Zr2TiS3H3Br3 (space group Cm) was studied in rSCAN (remark: doubtful: it includes the strain energy of another functional's geometry), where its ΔH$_{mix}$ relative to ZrSHBr (R3m) and TiSHBr (R3m) equals 12.80 meV per atom.